Compound; Symmetry; System; measured; Functional; Remark; Electron affinity (EA) [eV]
β-Si3N4 (0001); #176; film thickness 7.3 Å; Si3N4 (amorphous): electron affinity = 2 eV; HSEsol; -; 3.50
ordered Hf0.5Zr0.5O2 (010); #59; film thickness 3.6 Å; -; DFT-PBEsol; -; 2.63
Rb2S; -; film, in (111) orientation,, ~9 Å thick, outermost Rb replaced by Cs; -; HSE06@PBE; -; 0.84
Bi2Sb2SeS3Te2; #6; nanosheet, 1-layer-thick film; -; PBE+D3(BJ); doubtful; 4.65
monoclinic AlGaO3 (100); #12; film thickness 5.8 Å; -; DFT-PBE; -; 3.65
orthorhombic tridymite (SiO2); #20; (110) slab, film thickness 4.4 Å; SiO2 (amorphous): electron affinity = 0.9 eV (298 K); HSEsol; -; 2.44
2H-WSSe; P63mc; sheet, 2 layers; -; DFT-PBE; doubtful; 3.28
BN; #187; nanosheet, N = 2 layers; BN (cubic, F-43m): electron affinity = -0.3 eV; SCAN; doubtful; 1.14